First-principles data

FeSi2 (C2/m) by r²SCAN → bulk modulus 176 GPa; vs experiment: FeSi2 (Cmce): bulk modulus = 243.5 GPa